Simulation summary

Formula, Symmetry, System, Method, Remark, Result
trigonal Hg5SeS4, P3m1, -, r2SCAN + spin-orbit coupling, "The undoped crystal's own electrons and holes change the coefficient by 10 μV/K or more up to 10¹⁹ per cm³ at 300 K, up to 10²⁰ at 600 K and up to 10²⁰ at 900 K, and the second set's often at heavier doping and lower temperature too. Those values, of which some even have their sign reversed, hang on the overlap, and on giving electrons and holes the same relaxation time. r2SCAN can close a real gap. HSE06 gives these bands a gap of 0.06 eV", undoped a-axis Seebeck coefficient at 300 K -99 μV/K; undoped a-axis Seebeck coefficient at 600 K -77 μV/K; undoped a-axis Seebeck coefficient at 900 K -65 μV/K
β′-MoO3, P21/c, electrons, r2SCAN + spin-orbit coupling, -, maximum power factor divided by relaxation time at 300 K 14 ×10¹⁰ W/(m K² s); maximum power factor divided by relaxation time at 600 K 30 ×10¹⁰ W/(m K² s); maximum power factor divided by relaxation time at 900 K 48 ×10¹⁰ W/(m K² s)
orthorhombic Ca2AlF7, Pnma, electron carriers, r2SCAN + spin-orbit coupling, -, thermoelectric power (TEP) at 300 K with doping of 1e+18 per cubic centimetre -430 μV/K; thermoelectric power (TEP) at 300 K with doping of 1e+19 per cubic centimetre -237 μV/K; thermoelectric power (TEP) at 300 K with doping of 1e+20 per cubic centimetre -82 μV/K
cubic perovskite CsYbF3, -, electron carriers, HSE06 + spin-orbit coupling, -, maximum power factor divided by relaxation time at 300 K 2.8 ×10¹⁰ W/(m K² s); maximum power factor divided by relaxation time at 600 K 7.6 ×10¹⁰ W/(m K² s); maximum power factor divided by relaxation time at 900 K 14 ×10¹⁰ W/(m K² s)
orthorhombic KCuO2, Cmcm, -, r2SCAN + spin-orbit coupling, "The undoped crystal's own electrons and holes change the coefficient by 10 μV/K or more up to 10¹⁸ per cm³ at 900 K, and the second set's often at heavier doping and lower temperature too. Those values hang on the gap, and on giving electrons and holes the same relaxation time. r2SCAN usually makes a gap too narrow. HSE06 gives these bands a gap of 2.97 eV", undoped Seebeck coefficient at 600 K in the density-of-states scattering model -694 μV/K; undoped Seebeck coefficient at 900 K in the density-of-states scattering model -426 μV/K
rhombohedral Cu3VTe3Se, R3m, p-type transport, HSE06 + spin-orbit coupling, -, maximum power factor divided by relaxation time at 300 K with a Seebeck coefficient magnitude of at least 100 μV/K 2.5 ×10¹⁰ W/(m K² s); maximum power factor divided by relaxation time at 600 K with a Seebeck coefficient magnitude of at least 100 μV/K 15 ×10¹⁰ W/(m K² s)
FeCo, Fd-3m, at 600 K, r2SCAN, -, third-order force as a percentage of the second-order force for classical thermal displacements 17; four-phonon scattering as a percentage of all scattering of heat-carrying phonons 30; Wigner coherence term as a percentage of total κ_L 2
monoclinic Sc2GeTe4, C2/m, -, r2SCAN, -, Frohlich parameter (hole) 0.92; electron Fröhlich coupling constant 0.69
tetragonal Be2GeSiAs4, I-4, -, r2SCAN, -, average frequency weighted by the Be partial VDOS 488 1/cm; average frequency weighted by the Ge partial VDOS 201 1/cm; average frequency weighted by the Si partial VDOS 351 1/cm; average frequency weighted by the As partial VDOS 185 1/cm
monoclinic PbP7, P21/c, -, r2SCAN + spin-orbit coupling, "The undoped crystal's own electrons and holes change the coefficient by 10 μV/K or more up to 10¹⁸ per cm³ at 900 K, and the second set's often at heavier doping and lower temperature too. Those values hang on the gap, and on giving electrons and holes the same relaxation time. r2SCAN usually makes a gap too narrow. HSE06 gives these bands a gap of 1.21 eV", thermoelectric power of the undoped crystal at 600 K 321 μV/K; thermoelectric power of the undoped crystal at 900 K 280 μV/K
monoclinic K2CaThSe4, P2/m, -, r2SCAN+rVV10, -, rms atomic displacement of potassium per Cartesian direction at 0 K 0.062 angstrom; rms atomic displacement of calcium per Cartesian direction at 0 K 0.053 angstrom; rms atomic displacement of thorium per Cartesian direction at 0 K 0.031 angstrom; rms atomic displacement of selenium per Cartesian direction at 0 K 0.044 angstrom
tetragonal Cd4TeSeS2, I-42m, -, HSE06 + spin-orbit coupling, -, σ/τ at zero doping and T = 900 K 0.00055 ×10¹⁸ per Ω m s